{"compound": "aqueous [Zr(C2O4)2(OH)(H2O)3]⁻", "system": "dodecahedral, singlet, ligand bound by 4 carboxyl O; ligand, in any protonation state: oxalate", "method": "ωB97M-V/SMD//B3LYP-D4 with no outer waters", "IAO charge on Zr [e]": 1.74, "mean intrinsic atomic orbital charge per oxalate ligand [e]": -1.40, "hydroxide ligand IAO charge [e]": -0.46, "average IAO charge per water ligand [e]": 0.18, "most positive IAO partial charge among the hydrogen atoms [e]": 0.439}